Computed values

Q: What does PET-OMat-S (machine-learned potential) give for TiMoSe2 (space group #164)?
A: The lowest optical phonon at the zone centre (negative if imaginary) is 142.3 cm⁻¹.

Task: estimate the MACE-MPA-0 (machine-learned potential) result for Cd4Zn2S3Se3 (space group #164).
Answer: lowest optical phonon at the zone centre (negative if imaginary) -105.8 cm⁻¹

Task: estimate the PBEsol result for BeHfSi (space group #194).
Answer: lowest optical phonon at the zone centre (negative if imaginary) 131.1 cm⁻¹

Q: What does PET-OMat-S (machine-learned potential) give for FeReS4 (space group #10)?
A: The lowest optical phonon at the zone centre (negative if imaginary) is 155.3 cm⁻¹.